First-principles data

formula  symmetry  case  functional  E_vac − E_F [eV]
TaTi2C3 (11-20)  P-3m1, No. 164  slab thickness = 9.2 Å  r2SCAN+SOC  3.93
Pt4Cu3 (100)  I4/mmm, No. 139  slab thickness = 4.1 Å  hybrid DFT (HSE06)  4.94
Ti2Pt2GaSb (110)  I-42d, No. 122  slab thickness = 10.7 Å  DFT-PBEsol  4.26
TaIr3 (0001)  R-3m, No. 166  slab thickness = 11.1 Å  DFT (LDA)  5.19